Si₀.₅Ge₀.₅(100)-(2×1) with one F per dimer atom, etch step F2(g) → F (on a further Ge) + F (on its neighbour Ge and a further Ge), with the surface's Ge-Ge parted (the first reaction of F2 near the Si-Ge back bond of (*Ge)2SiF2; once the site has reacted with 1 F2), at a site where one Ge atom starts bonded to Si at 2.37, Ge at 2.43, Ge at 2.44, Ge at 2.44 Å, 1.22 nm² cell / transition-state theory on r2SCAN+rVV10 (remark: this method missed its lab check on barriers; another bond may react more easily; one random arrangement of the alloy) / log10 of the pseudo-first-order rate constant in s⁻¹ per free site, from the gas at 1 Torr and 250 °C: 4.8 / log10 of the pseudo-first-order rate constant in s⁻¹ per free site, from the gas at 1 Torr and 600 °C: 4.4